{"compound": "gaseous Mo(SiH3O)2I2", "method": "r2SCAN-D4//ωB97X-D3(BJ)", "remark": "the singlet is spin-contaminated, so the true gap may be twice this", "singlet–triplet energy difference (singlet minus triplet) [kJ mol⁻¹]": 37.2}
{"compound": "Sb in place of one N atom in the top plane of the TiN(100) surface", "system": "Sb relaxes off the site", "method": "rev-vdW-DF2", "Δz of Sb from the topmost clean-surface atoms (positive outward) [Å]": 1.66, "Sb offset from the lattice site [Å]": 1.66, "d_min(Sb–Ti) [Å]": 2.84, "d_min(Sb–N) [Å]": 3.46, "Bader charge on Sb [e]": -0.99, "maximum displacement of the host atoms [Å]": 0.15}
{"compound": "dissociation of adsorbed CH3NHC into adsorbed CH3NC and an adsorbed H atom on Ni-terminated δ-Ni2Si(100) (axes b < a < c)", "method": "rev-vdW-DF2", "remark": "this method missed its lab check", "forward barrier Ea,fwd, referenced to the adsorbed reactant [eV]": 1.07}
{"compound": "bare Si0.5Ge0.5(100), with buckled dimers (p(2×2))", "system": "etch step CCl4(g) → CCl2 (near the surface, with no covalent bond to it) + Cl (on 1 Ge) + Cl (on 1 Si) (CCl4 breaking its C-Cl bond), 1.22 nm² cell", "method": "r2SCAN+rVV10", "remark": "one random arrangement of the alloy", "change in outward dipole moment per cell from the initial surface to the adsorbed products [e Å]": -0.32}